First-principles data

crystal  symmetry  method  remark  formation energy [eV per atom]  lab value
Ag₃Cu₃Sn₂  Pmm2  PBE  doubtful: it includes the strain energy of another functional's geometry  0.1  -
Ta₂Ru₂Ni₃Si₈  R3m  LDA  doubtful: it includes the strain energy of another functional's geometry  -0.3  -
Hf2ZrNbO8  Pmm2  PBE  -  -3.2  -
RbLiNb₂O₆  R32  PBE  -  -2.4  -
SiGe₃  P6₃mc  PET-OMat-S (machine-learned potential)  -  0.0  -
Lu₂Pd₂Pb  P4/mbm  PET-OMat-S (machine-learned potential)  -  -0.8  -
Ga₃PAs₂  P3m1  rSCAN  doubtful: it includes the strain energy of another functional's geometry  -0.5  -
Ga₇AlAs₈  P4̄m2  PET-OMat-S (machine-learned potential)  -  -0.4  -
NbSiC₂  P4̄m2  PBE  -  0.2  -
D022 titanium trialuminide  I4/mmm  LDA  -  -0.4  formation enthalpy = -145.6 kJ/mol (300 K)
HfZrN₂O  Cm  MACE-MPA-0 (machine-learned potential)  -  -2.2  -
ScAl2N3  Cm  PET-MAD-S 1.6 (machine-learned potential)  -  -1.7  -
Pb₃HfSn₂O₉  Cmmm  PBE  -  -1.8  -
TiWN₂  P4/mmm  PBEsol  -  -1.0  -
WCoAs  P4/nmm  LDA  -  0.0  -
Ti₃MoSi₄  Pm  r2SCAN+rVV10  doubtful: it includes the strain energy of another functional's geometry  -0.7  -